First-principles data

PbSnSTe [P4/mmm] by PW91 -> heat of formation -0.33 eV atom⁻¹
CsInS2 [I-42d] by DFT-PBEsol -> heat of formation -0.94 eV atom⁻¹
Ti8N5 [P-4m2] by PET-OMat-S (machine-learned potential) -> heat of formation -1.47 eV atom⁻¹
SnZn3O4 [P3m1] by DFT-PBE -> heat of formation -1.25 eV atom⁻¹
NbMoO5 [I4mm] by DFT-r2SCAN (remark: doubtful: it includes the strain energy of another functional's geometry) -> heat of formation -2.25 eV atom⁻¹
MnSe2O6 [P2_1/c] by DFT-PBE -> heat of formation -1.09 eV atom⁻¹
GeSiCSn [P3m1] by DFT-r2SCAN -> heat of formation 0.38 eV atom⁻¹
Pb4C3Ge [P3m1] by rev-vdW-DF2 -> heat of formation 1.26 eV atom⁻¹
ZrSn3Te8 [R-3m] by DFT (LDA) -> heat of formation -0.26 eV atom⁻¹
Sn2CO6 [C222] by MACE-MPA-0 (machine-learned potential) (remark: doubtful: it relaxed to a cell whose proportions differ from the given one's by over 8%) -> heat of formation -1.23 eV atom⁻¹
Hg2ZnSeTe2 [Imm2] by DFT-PBEsol -> heat of formation -0.27 eV atom⁻¹
CrFeCo2P2 [P-62m] by DFT-PBE -> heat of formation -0.53 eV atom⁻¹
Al2AsN [Cm] by revTPSS (remark: doubtful: it includes the strain energy of another functional's geometry) -> heat of formation -0.76 eV atom⁻¹
RbYTiO4 [I4mm] by DFT-PBEsol -> heat of formation -2.92 eV atom⁻¹
Mg2PbSe2S [Cmc2_1] by MS2 (remark: doubtful: it includes the strain energy of another functional's geometry) -> heat of formation -1.03 eV atom⁻¹
scandium mononitride (ScN) [P6_3/mmc], starting from the P-3m1 structure by DFT-PBE -> heat of formation -1.66 eV atom⁻¹ [lab value: ScN (Fm-3m): formation enthalpy = -284.5 kJ/mol (single crystal, 298 K)]